formula & space group & case & theory & remark & result \\
\hline
tetragonal BiTi$_2$Sc$_2$Sb & #107 & - & r2SCAN+SOC & - & electronic DOS in a window of about ±0.4 eV centered on the Fermi energy 1.059 states/eV per atom \\
Tl3BiTe4 & I4/mmm & - & r2SCAN meta-GGA & doubtful: the average over energy may be far from the value at the Fermi level itself, and can even change the other way & electronic DOS in a window of about ±0.2 eV centered on the Fermi energy 0.477 states/eV per atom \\
trigonal Fe$_5$Si & #164 & biaxially strained by -0.5% in the (0001) plane & PET-OMat-S (machine-learned potential) & - & volume per atom 11.1 Å³/atom \\
trigonal MoW$_2$SiC$_4$ & #156 & ordering with P3m1 symmetry, 30% of pairs unlike & OFR2 & - & electronic DOS in a window of about ±0.4 eV centered on the Fermi energy 0.517 states/eV per atom \\
orthorhombic Cu$_2$Ni$_2$Ru & #44 & - & r2SCAN meta-GGA & - & lattice parameter a 2.516 Å; lattice constant b 3.641 Å; cell length c 12.62 Å; theoretical density 9.927 g/cm3; mean distance to the closest neighbouring atom 2.477 Å \\
cubic In$_3$MgIr & #221 & - & DFT (PBEsol) & - & bulk modulus 64 GPa \\
orthorhombic Si$_2$CGe & #35 & uniaxially strained by +3% along [001], zero transverse strain & MACE-MPA-0 (machine-learned potential) & - & E(ε) − E(0) 5.380 meV atom⁻¹; uniaxial normal stress (compression negative) 3.616 GPa \\
trigonal MnLiNa$_2$H$_6$ & #164 & - & DFT (PBEsol) & - & volume per atom 11.1 Å³/atom \\